Calculated properties

otherwise clean Ge(001)-2×1, reaction Al(CH3)2* → AlCH3* + CH3* (decomposition of an adsorbed fragment; the group's CH3 moves to a surface Ge atom that is three or more bonds from its site, and its Al atom bonds to a surface Ge atom that is two bonds from its site) at the two atoms of one dimer (Ge-Al(CH3)2 and Ge-CH3), 2.56 nm² cell by r²SCAN+rVV10 => transition-state interatomic distance of the C–Ge bond made in the reaction 2.04 Å, transition-state interatomic distance of the Al–Ge bond made in the reaction 3.64 Å, R(Al-C) in the transition-state geometry, bond broken 2.79 Å, lower bound on the size of the imaginary frequency along the reaction coordinate at the TS 57 cm-1